DFT results

Crystal & Symmetry & System & Theory & Remark & Result & expt. \\
\hline
Sn4Ge4Se7S & P1 & - & r²SCAN+rVV10 & - & direction-averaged hole mass m$_h$ (harmonic mean) 0.390 m0; energy relative to the composition-weighted average of SnGeS$_2$ and SnGeSe$_2$ in their P21/c forms 2.036 meV atom⁻¹ & - \\
cesium barium tin sulfide Cs$_2$BaSn$_2$S$_4$ & C2/m, #12 & - & DFT-PBEsol & without LO-TO splitting & highest Γ-point phonon frequency 287 cm-1 & - \\
intermetallic Sc$_4$Ir$_3$Ni & I4/mmm, #139 & cobalt substituting for iridium (site 1 of 2), 1 out of 12 & r²SCAN+rVV10 & doubtful: it includes the strain energy of another functional's geometry & substitution energy E$_{sub}$ 1.87 eV & - \\
(110) face-centered cubic ruthenium metal surface & - & thickness t = 12.0 Å & DFT-PBEsol & - & E$_{vac}$ − E$_F$ 4.49 eV & Ru (P63/mmc): work function 4.8 eV (approximate) \\
intermetallic Y$_4$PtCu$_3$ & Pmm2, #25 & - & HISS+SOC & - & calculated E$_{gap}$ 0.00 eV & - \\
Sr4Pd3AuZn4 & Pm & - & DFT-r2SCAN & - & formation energy from the elements -0.58 eV atom⁻¹ & - \\
gallium aluminum arsenide GaAl$_3$As$_4$ & P3m1, #156 & - & DFT-r2SCAN & - & a-axis lattice constant 4.003 Å; c-axis length 26.35 Å & - \\
intermetallic NbW$_4$ & C2/m, #12 & - & PET-OMAD-S (machine-learned potential) & - & average volume per atom 16.0 Å³ per atom & - \\